Simulation summary

* Pt3ZnSi5 [C2/c]: DFT (r2SCAN) E_f -0.51 eV atom⁻¹
* K2CeY2Zr2O10 [I4/mmm]: DFT (r2SCAN) E_f -3.40 eV atom⁻¹
* Ba4Th3O10 [Pbca]: DFT (r2SCAN) E_f -3.52 eV atom⁻¹
* Zn4Be3H4Te5 [P1]: r2SCAN+rVV10 E_f -0.34 eV atom⁻¹
* CaAlB3O7 [Cmme]: DFT (r2SCAN) E_f -2.96 eV atom⁻¹
* NiCu2Be3 [P-3m1]: DFT (r2SCAN) E_f -0.21 eV atom⁻¹
* CdSb2O4 [P42/mbc]: DFT (r2SCAN) E_f -1.37 eV atom⁻¹
* CsAlGeO4 [Pna2_1]: DFT (r2SCAN) E_f -2.48 eV atom⁻¹
* Ag2Nb3O7F3 [P2_1]: DFT (r2SCAN) E_f -2.46 eV atom⁻¹
* Ta6RhTe [Cmcm]: DFT (PBEsol) E_f -0.11 eV atom⁻¹
* LuPaO4 [P4/mmm]: hybrid DFT (HSE06) E_f -3.84 eV atom⁻¹
* SrCu2O2 [I4_1/amd]: B3LYP E_f -1.62 eV atom⁻¹
* Sc2MoSi2 [C2/m]: DFT (r2SCAN) E_f -0.68 eV atom⁻¹
* SnTaS2 [R-3m]: r2SCAN+rVV10 E_f -0.91 eV atom⁻¹
* Mn3Co3Bi2 [P-6m2]: DFT (r2SCAN) E_f 0.18 eV atom⁻¹
* Ti3SiO [Cmcm]: DFT (r2SCAN) E_f -1.60 eV atom⁻¹